DFT results

Task: estimate the ωB97X-D3(BJ) result for gaseous VO(OEt)3⁺ (doublet, cation of: triethoxooxovanadium).
Answer: Hirshfeld charge q(V) 0.66 e, Hirshfeld charge of the monatomic O ligand on the V center -0.24 e, least positive Hirshfeld charge on one ethoxo ligand 0.06 e, most positive Hirshfeld charge on one ethoxo ligand 0.44 e, Hirshfeld atomic spin population of vanadium -0.03 and net Hirshfeld spin population at the lone O ligand of the central V 0.04